Calculated properties

crystal, space group, case, theory, result
AgAsSe3F6, C2/m, (010) face, the study of adsorption in HSE06 (starting from r2SCAN+rVV10's structures), energy of adsorption of CO from the Heyd–Scuseria–Ernzerhof (HSE06) functional 0.00 eV
Fe3PdSb8, P2/m, -, r2SCAN, bulk modulus B 84 GPa
Y4NiRh3, Pmmm, -, r2SCAN, calculated electronic band gap 0.00 eV
InSiS3, R-3, neutral S vacancy, r2SCAN+rVV10, vacancy-induced change in total magnetic moment 0.00 Bohr magnetons
VCoOs, P63/mmc, -, r2SCAN, magnetic moment 0.00 Bohr magnetons per atom
tungsten aluminum boride MAB phase, -, (010) face, the study of adsorption in HSE06 (starting from r2SCAN's structures), O adsorption energy (HSE06) -1.538 eV
ZrW2O8, P213, interstitial Ca, "the study of a defect (r2SCAN, against HSE06's band edges)", "defect formation energy (DFE) with E_F at the center of the band gap, under defect-favoring growth conditions 0.39 eV; formation energy of the interstitial with the Fermi level at midgap, referenced to the pure element -5.32 eV"
Sr2Ag2ZrS5, C2/m, -, HSE06 with spin-orbit coupling, calculated electronic band gap 1.15 eV
Sc4C2Se, Cmcm, -, r2SCAN, bulk modulus B 116 GPa
Sc3Ni4Si4, Immm, -, r2SCAN, average energy of a set of vacancies 1.92 eV
Ba3ZnO4, R-3c, -, a search for surface states (r2SCAN), surface band gap (semilocal DFT) 2.11 eV
YB12, Fm-3m, (211) surface, r2SCAN, surface energy per unit area 2.94 J/m2